When Sb3Ga3N5As (P3m1) (-0.5% biaxial strain in the (0001) plane) is calculated with rev-vdW-DF2, the density of states within about 0.4 eV of the Fermi level is 0.253 states/eV per atom, the energy relative to the unstrained cell is 0.642 meV/atom and the mean in-plane stress, positive in tension is -1.146 GPa.